First-principles data

At the DFT (LDA) level, ordered Ga0.5Al0.5As0.75Sb0.25 (Cmm2, #35) shows a volume of 23.7 Å³ per atom.

According to PET-OMat-S (machine-learned potential), ScRhZn2 (I4/mmm, #139) has a volume of 15.6 Å³ per atom.

At the HISS level, MgY2ScAs (P4/mmm, #123) shows a volume of 29.9 Å³ per atom.

At the N12 level, ZrAlZn (I4mm, #107) shows a volume of 17.4 Å³ per atom.

At the MACE-MPA-0 (machine-learned potential) level, Ba2LaTaO6 (R-3, #148) (+1.2% isotropic strain within the (10-10) plane) shows a volume of 16.8 Å³ per atom.

At the r2SCAN+D3(BJ) level, VSeBr (P2_1/m, #11) (at a pressure of 4 GPa) shows a volume of 20.9 Å³ per atom.

At the hybrid DFT (HSE06) level, ordered Hf0.5Zr0.5NbSi (I4mm, #107) shows a volume of 17.8 Å³ per atom.

According to DFT (r2SCAN), Cr2MoVN4 (P3m1, #156) (+1.6% isotropic strain within the (0001) plane) has a volume of 8.9 Å³ per atom.